Calculated properties

| crystal | case | functional | remark | result |
|---|---|---|---|---|
| amorphous indium-gallium oxide (2:1 In:Ga) | Ga atom (neighbours O at 1.85, 1.90 and 1.98 Å; H at 1.57 Å; nearest metal Ga at 3.10 Å; 1.57 Å from the defect) at interstitial H (charge -1; as H on metal; nearest metals Ga at 1.6 Å, In at 2.5 Å, In at 2.8 Å, In at 3.0 Å and Ga at 3.2 Å) | LAK ΔSCF on r²SCAN geometries | not checked against measurements; a learned potential made the glass; usually not the lowest form at this charge; without the cell's charged background, about 0.2 eV higher per unit of positive charge | XPS chemical shift ΔE$_{b}$ of the Ga 2p level relative to its mean in the defect-free film -0.30 eV |
| pseudomorphic Al0.25Ga0.75N on GaN(0001) | Ga atom (bonded to 3 N at 1.97 to 2.10 Å and 1 Ga at 2.67 Å; 1.8 Å from the defect's centre; 6.4 Å into the GaN from the interface at the Ga face (0001) of GaN) at an N vacancy (charge -1; 6.2 Å into the GaN from the interface at the N face (000-1) of GaN) in a stack | r²SCAN ΔSCF on HSE06 geometries | atoms' shifts narrowly missed their lab check; one small model of the interface; the alloy is an ordered stand-in | XPS binding-energy shift of Ga 2p from the same atom's defect-free value -0.84 eV |
| amorphous gallium-zinc oxide (5:1 Ga:Zn) | Ga atom (neighbours O at 1.85, 1.87 and 1.92 Å; H at 1.60 Å; nearest metal Ga at 2.80 Å; 1.6 Å from the defect) at an O vacancy holding one H (charge -1; as H on metal; the missing O was bonded to 3 Ga; nearest metals Ga at 1.5 Å, Ga at 1.5 Å, Ga at 1.8 Å, Ga at 3.3 Å and Ga at 3.5 Å) | r²SCAN ΔSCF | not checked against measurements; a learned potential made the glass; metals trap two of the electrons; without the cell's charged background, about 0.2 eV higher per unit of positive charge | XPS chemical shift ΔE$_{b}$ of the Ga 2p level relative to its mean in the defect-free film -0.32 eV |
| GaN | substitutional beryllium on the gallium site neighboring substitutional oxygen on the nitrogen site (Be$_\text{Ga}$–O$_\text{N}$), charge 0, atom: Ga with 3 N at 1.92 to 1.94 Å and 1 O at 1.95 Å, 2.0 Å from the defect | PBEsol ΔSCF on r²SCAN geometries | such values missed their lab check, which had only other elements | Ga 2p BE shift vs. pristine crystal 0.34 eV |
| amorphous indium-gallium oxide (1:1 In:Ga) | Ga atom (neighbours O at 1.85, 1.86, 2.04 and 2.12 Å; H at 1.67 Å; nearest metal Ga at 3.10 Å; 1.67 Å from the defect) at an O vacancy holding two H (charge +2; as one H on metal and a hydroxyl; the missing O was bonded to 2 In and 2 Ga; nearest metals Ga at 2.0 Å, In at 2.3 Å, Ga at 2.3 Å, In at 3.0 Å and In at 3.3 Å) | HSE06 ΔSCF on r²SCAN geometries | not checked against measurements; a learned potential made the glass; without the cell's charged background, about 0.2 eV higher per unit of positive charge | XPS chemical shift ΔE$_{b}$ of the Ga 2p level relative to its mean in the defect-free film 0.15 eV |
| amorphous Ga$_{2}$O$_{3}$ | Ga atom (with a share of the trapped electrons; neighbours O at 1.81, 1.85 and 2.02 Å; nearest metal Ga at 2.40 Å; 1.7 Å from the defect) at an O vacancy with one H 2.3 Å away (charge -1; as H on metal; the missing O was bonded to 3 Ga; the metals nearest to the vacant site are Ga at 1.0 Å, Ga at 1.7 Å, Ga at 3.0 Å, Ga at 3.5 Å and Ga at 3.6 Å) | LAK ΔSCF on r²SCAN geometries | not checked against measurements; a learned potential made the glass; metals trap two of the electrons; includes a lasting rearrangement of the glass; without the cell's charged background, about 0.2 eV higher per unit of positive charge | XPS chemical shift ΔE$_{b}$ of the Ga 2p level relative to its mean in the defect-free film -0.70 eV |
| amorphous indium-gallium oxide (1:5 In:Ga) | Ga atom (with a share of the trapped electrons; neighbours O at 1.96, 2.01, 2.02 and 2.11 Å; nearest metal Ga at 2.45 Å; 3.15 Å from the defect) at interstitial H (charge -1; as a hydroxyl; nearest metals Ga at 2.3 Å, Ga at 2.8 Å, Ga at 2.8 Å, Ga at 2.8 Å and Ga at 3.2 Å) | r²SCAN ΔSCF | not checked against measurements; a learned potential made the glass; the structure isn't a minimum in HSE06; metals trap two of the electrons, and in HSE06 such forms are almost never as stable as charge +1; without the cell's charged background, about 0.2 eV higher per unit of positive charge | XPS chemical shift ΔE$_{b}$ of the Ga 2p level relative to its mean in the defect-free film -0.60 eV |
| SiO2 on the polar faces of GaN | Ga atom (bonded to 3 N at 1.86 to 1.91 Å; 1.3 Å from the defect's centre; 1.0 Å into the GaN from the interface at the Ga face (0001) of GaN) at a Ga dangling bond (backed by three N) with added Cl (charge +2; 0.1 Å into the amorphous SiO2 from the interface at the Ga face (0001) of GaN) in a stack | PBEsol ΔSCF on HSE06 geometries | atoms' shifts narrowly missed their lab check; one small model of the interface; the passivant doesn't stay bonded at the defect; the defect has rebonded away from its first site | Ga 2p binding energy minus its average over interior sites of the GaN without the defect 1.57 eV; initial-state term of the Ga 2p XPS chemical shift, measured from the mean peak position within the GaN layer of the defect-free model 1.57 eV; total Ga 2p BE shift minus its initial-state part (ref. mean line inside defect-free GaN) 0.00 eV |